Computed values

1. δ-Pd2Al3 (P-3m1), +1% biaxial strain in the (11-20) plane: SCAN density of states within about 0.2 eV of the Fermi level 0.215 states/eV per atom, energy relative to the unstrained cell 2.509 meV/atom, mean in-plane stress, positive in tension 2.677 GPa
2. Fe1 Nb2 V3 (R-3m), (0001) in-plane biaxial strain of +3%: SCAN density of states within about 0.2 eV of the Fermi level 0.792 states/eV per atom
3. La2 Mg1 Y1 (Fm-3m), using the CaMgLa2 cell parameters: MS-PBEl density of states within about 0.2 eV of the Fermi level 1.319 states/eV per atom, mean Fermi velocity 3.061 10⁵ m/s
4. Ag2 Au1 Pd5 (P2/m): optB86b-vdW+SOC density of states within about 0.2 eV of the Fermi level 1.091 states/eV per atom
5. Al2 In3 P4 Sb1 (R3m): r2SCAN density of states within about 0.2 eV of the Fermi level 0.036 states/eV per atom
6. Au1 Ge1 Sc1 (P6_3mc), +0.5% axial strain in the [11-20] direction: r2SCAN density of states within about 0.2 eV of the Fermi level 0.317 states/eV per atom, energy relative to the unstrained cell 0.183 meV/atom, uniaxial stress, positive in tension 0.627 GPa
7. Al5 Ir3 (P2/m), using the Ag3Al5 cell parameters: r²SCAN+SOC density of states within about 0.2 eV of the Fermi level 0.429 states/eV per atom
8. Mg2 Ru1 Zn1 (Imm2): PBEsol+SOC density of states within about 0.2 eV of the Fermi level 0.498 states/eV per atom, mean Fermi velocity 4.458 10⁵ m/s
9. C49-TiSi2, (100) in-plane biaxial strain of -1%: PBEsol density of states within about 0.2 eV of the Fermi level 0.262 states/eV per atom, energy relative to the unstrained cell 2.316 meV/atom, mean in-plane stress, positive in tension -2.764 GPa
10. Al1 O3 Ti1 (R-3): GAM density of states within about 0.2 eV of the Fermi level 0.428 states/eV per atom, spin polarisation near the Fermi level 100 %, largest spin moment on one atom 0.888 μB
11. TaVWRu (P4mm), -3% uniaxial strain along [110]: rVV10 density of states within about 0.2 eV of the Fermi level 0.538 states/eV per atom, mean Fermi velocity 3.195 10⁵ m/s, energy relative to the unstrained cell 11.51 meV/atom, uniaxial stress, positive in tension -7.692 GPa
12. YMo5 (P4/mmm), on the lattice of ScMo5: TPSS density of states within about 0.2 eV of the Fermi level 0.745 states/eV per atom
13. Al1 La1 (Pm-3m): HSE06 density of states within about 0.2 eV of the Fermi level 0.215 states/eV per atom, mean Fermi velocity 7.008 10⁵ m/s
14. As3 Ga2 In2 N1 (P3m1): LDA density of states within about 0.2 eV of the Fermi level 0.164 states/eV per atom
15. C1 Mo2 (P-3m1): PBEsol density of states within about 0.2 eV of the Fermi level 0.480 states/eV per atom, mean Fermi velocity 6.301 10⁵ m/s
16. B1 NbC, sheared by +3.6% between the [110] and [001] axes: PBEsol density of states within about 0.2 eV of the Fermi level 0.361 states/eV per atom, mean Fermi velocity 8.061 10⁵ m/s, energy relative to the unstrained cell 7.548 meV/atom, shear stress 6.298 GPa
17. Ga1 N1 Sr1 (P4/nmm), -2% axial strain in the [100] direction: PBEsol density of states within about 0.2 eV of the Fermi level 0.176 states/eV per atom, energy relative to the unstrained cell 2.045 meV/atom, uniaxial stress, positive in tension -1.850 GPa
18. Cu3 Pt2 Sr1 (P6/mmm), using the SrPt2Au3 cell parameters: HSE06 density of states within about 0.2 eV of the Fermi level 0.270 states/eV per atom
19. Ag1 Al1 (P2/m): rev-vdW-DF2 density of states within about 0.2 eV of the Fermi level 0.344 states/eV per atom
20. Zr2TaN3 (Immm), on the lattice of Zr2VN3: AM05 density of states within about 0.2 eV of the Fermi level 0.352 states/eV per atom
21. fluorite-type CoSi2, (110) biaxial strain, ε_∥ = +3%, ε_⊥ = 0: SCAN+rVV10 density of states within about 0.2 eV of the Fermi level 0.349 states/eV per atom, mean Fermi velocity 7.410 10⁵ m/s, energy relative to the unstrained cell 29.13 meV/atom, mean in-plane stress, positive in tension 11.42 GPa
22. Nb2C (P-3m1), -1.2% uniaxial strain along [0001]: r2SCAN density of states within about 0.2 eV of the Fermi level 0.353 states/eV per atom, mean Fermi velocity 3.394 10⁵ m/s, energy relative to the unstrained cell 2.626 meV/atom, uniaxial stress, positive in tension -4.931 GPa
23. Sc4SiSe3 (I4/mmm): r²SCAN-L density of states within about 0.2 eV of the Fermi level 0.435 states/eV per atom
24. Eu1 In2 Mg6 (P4/mmm): HSE06 (remark: doubtful) density of states within about 0.2 eV of the Fermi level 0.346 states/eV per atom, spin polarisation near the Fermi level -1.45 %
25. Ga2 N1 Sb1 (Pmc2_1): HSE06 density of states within about 0.2 eV of the Fermi level 0.127 states/eV per atom
26. MgAgSe2O6 (C2/m), +1.2% uniaxial strain along [100]: r2SCAN density of states within about 0.2 eV of the Fermi level 0.240 states/eV per atom, energy relative to the unstrained cell 0.180 meV/atom, uniaxial stress, positive in tension 0.354 GPa
27. Au4 Zr1 (I4/m): PBEsol density of states within about 0.2 eV of the Fermi level 0.384 states/eV per atom, shear modulus (Hill average) 43.96 GPa, Young's modulus (Hill average) 121.5 GPa, elastic constant C11 206.7 GPa, elastic constant C12 149.3 GPa, elastic constant C13 157.3 GPa
28. Ge2 Pb1 Si5 (R3m): LDA density of states within about 0.2 eV of the Fermi level 0.110 states/eV per atom
29. ZrSi2 (P6222): HSE06 density of states within about 0.2 eV of the Fermi level 0.333 states/eV per atom
30. Fe3 Mn2 (Fmmm), at 12 GPa: HSE12s (remark: doubtful: it relaxed to a cell whose proportions differ from the given one's by over 8%) density of states within about 0.2 eV of the Fermi level 0.401 states/eV per atom, spin polarisation near the Fermi level -42.42 %, largest spin moment on one atom 4.214 μB
31. Ge3 La1 Rh1 (I4mm): r2SCAN density of states within about 0.2 eV of the Fermi level 0.319 states/eV per atom
32. petříčekite (CuSe2): PBEsol density of states within about 0.2 eV of the Fermi level 0.469 states/eV per atom, Drude plasma energy (mean over directions) 4.848 eV, resistivity times mean free path, ρλ (mean over directions) 12.83 10⁻¹⁶ Ω m² [measured: CuSe2 (phase not stated): plasma energy 5.4 eV (approximate, free-carrier part with interband transitions removed, reflectivity Drude-oscillator fit)]